We ran PET-OMAD-S (machine-learned potential) on K2PtTeSe [C2/m, No. 12] and found that its bulk modulus B is 26 GPa.

We ran r2SCAN+D4 on K2SrThSe4 [P2/m, No. 10] and found that its computed maximum gap around the Fermi energy is 2.418 eV and its computed energy gap between occupied and unoccupied states is 2.418 eV.